Ga8P7As in Cm by r²SCAN => formation energy -0.51 eV/atom
orthorhombic Al4AsSb3 in Cmmm, orthorhombic, at 2 gigapascals by r²SCAN => unit-cell parameter a 6.891 Å, b 13.79 Å, unit-cell edge length c 3.417 Å, ρ 5.607 g/cc, mean nearest-neighbour distance 2.860 Å, minimum first-shell coordination distance d_min of Al 2.727 Å
Sn2SiGeO8 in Cmmm, at 2 GPa by GGA-PBEsol => largest Si–ligand distance in the first coordination shell 1.842 Å, volumetric change -0.869 %
Sn2Ge2P2IBr, sheet by LDA (remark: doubtful) => EA 4.59 eV
NbW2S6, sheet, -2.4% uniaxial strain along a shortest lattice vector by PET-MAD-S 1.6 (machine-learned potential) => energy relative to the unstrained structure 6.471 meV per atom, uniaxial stress as force per unit width (positive for tension) -2.911 N/m
C in Fd-3m, -1% biaxial strain in the (111) plane by r2SCAN+D3(BJ) => computed band gap 4.37 eV; vs experimental value: unstrained C (diamond, Fd-3m): band gap 5.4 eV (300 K)
cubic ZrPd5 in F-43m, cubic by PET-OMat-S (machine-learned potential) => V/N 16.6 Å³ per atom
monoclinic Sn2GeSi in Cm, monoclinic by GGA-PBEsol => unit-cell parameter a 5.986 Å, b 5.507 Å, unit-cell edge length c 6.028 Å, ρ 6.414 g/cc, mean nearest-neighbour distance 2.637 Å, conventional-cell β 118.2 °